Simulation summary

optB86b-vdW predicts that Mn6Ta3Zr2Hf [No. 65] has a density of states within about 0.4 eV of the Fermi level of 0.898 states/eV per atom, a spin polarisation near the Fermi level of -16.83 % and a largest spin moment on one atom of 0.261 μB. r²SCAN predicts that Zn2Mn6CN [No. 225] (remark: doubtful: two programs disagree under PBEsol) has a density of states within about 0.4 eV of the Fermi level of 0.381 states/eV per atom and a largest spin moment on one atom of 3.311 μB. HSE gives Zr6C5 [No. 12] a density of states within about 0.4 eV of the Fermi level of 0.205 states/eV per atom. optB88-vdW predicts that ZrHf3Y4P4 [No. 12] has a density of states within about 0.4 eV of the Fermi level of 0.837 states/eV per atom. r2SCAN+D3(BJ) predicts that NbSn2PtTe8 [P2/m] has a density of states within about 0.4 eV of the Fermi level of 0.504 states/eV per atom. LDA (VWN) gives Zr2VW [R-3m] a density of states within about 0.4 eV of the Fermi level of 1.521 states/eV per atom and a largest spin moment on one atom of 1.587 μB. rVV10 gives Ti3Se2 [I4/mmm] a density of states within about 0.4 eV of the Fermi level of 0.664 states/eV per atom and a highest zone-centre vibration of the computed cell of 312.5 cm⁻¹. GGA-PBEsol predicts that TlMnTi2 [No. 123] (remark: doubtful: it relaxed to a cell whose proportions differ from the given one's by over 8%) has a density of states within about 0.4 eV of the Fermi level of 0.663 states/eV per atom and a highest zone-centre vibration of the computed cell of 301.5 cm⁻¹. GGA-PBEsol predicts that Cu4Ge2SeSTe4 [No. 8] has a density of states within about 0.4 eV of the Fermi level of 0.297 states/eV per atom, a shear modulus (Hill average) of 23.55 GPa, a Young's modulus (Hill average) of 62.79 GPa, a highest zone-centre vibration of the computed cell of 293.6 cm⁻¹, an energy of mixing from Cu2GeSeTe2 and Cu2GeSTe2 in the Imm2 structure of 1.277 meV/atom and a Poisson's ratio (Hill average) of 0.333. HSE predicts that Co2CaB2N [No. 139] (remark: doubtful: the cell isn't fully relaxed) has a density of states within about 0.4 eV of the Fermi level of 0.250 states/eV per atom, a spin polarisation near the Fermi level of -26.98 % and a largest spin moment on one atom of 1.937 μB. r²SCAN predicts that HfMgAs2 [No. 12] has a density of states within about 0.4 eV of the Fermi level of 0.148 states/eV per atom. HSE06+D3(BJ) gives Re3TiS5Te3 [No. 156] a density of states within about 0.4 eV of the Fermi level of 0.531 states/eV per atom. r²SCAN gives Hf3Al2B4 [R32] a density of states within about 0.4 eV of the Fermi level of 0.127 states/eV per atom and a highest zone-centre vibration of the computed cell of 748.0 cm⁻¹. HSE gives Pb3BiZr4La4 [No. 107] a density of states within about 0.4 eV of the Fermi level of 0.832 states/eV per atom and an energy of mixing from LaZrBi and LaZrPb in the P4/nmm structure of -2.677 meV/atom. r²SCAN gives SiC2P4 [No. 224] a density of states within about 0.4 eV of the Fermi level of 0.537 states/eV per atom. GGA-PBEsol predicts that Zn3Ag3PdCo2Sc3 [No. 44] has a density of states within about 0.4 eV of the Fermi level of 0.641 states/eV per atom, a spin polarisation near the Fermi level of -3.93 %, a largest spin moment on one atom of 0.426 μB and an energy of mixing from ScPdAgZn and ScCoAgZn in the F-43m structure of -2.925 meV/atom.